| compound | case | theory | remark | adsorption energy of the intact molecule, negative when bound [eV] |
|---|---|---|---|---|
| amorphous SiO2 with 4.1 OH per nm², carrying the product of O-H* + Mo(cht)(CO)3 → O-Mo(CO)3(cht·H)* | H2 adsorbed, surface cell area 1.45 nm² | rev-vdW-DF2//r2SCAN+rVV10 | not checked against measurements; one patch of a glass that a learned potential made; the slab has a lower form | -0.14 |